Silver incorporated on the iridium sublattice in Sr₄IrO₆ [R3̄c, no. 167] (1 of 4 replaced) was studied in GGA-PBEsol, where its ΔE_sub equals 2.52 eV.